First-principles data

non-crystalline In–Ga–Zn oxide with [In]:[Ga]:[Zn] = 5:1:6, Zn atom (bonded to 4 O at 1.92 to 2.00 Å), defect-free, quenched sample 2 | DFT (r2SCAN) (remark: such values missed their lab check; a learned potential made the glass) | ⁶⁷Zn quadrupole coupling constant (C_Q) 9.9 MHz | η (EFG) 0.50
an isolated pair of neutral V and Tc atoms, lowest electronic state found, positive if the Tc end is positive | scalar-relativistic r2SCAN | electric dipole moment μ(r = 0.25 Å) 3.85 D | electric dipole moment μ(r = 0.3 Å) 1.14 D | electric dipole moment μ(r = 0.35 Å) 0.94 D | electric dipole moment μ(r = 0.4 Å) -0.80 D | electric dipole moment μ(r = 0.45 Å) -2.77 D | electric dipole moment μ(r = 0.5 Å) -4.26 D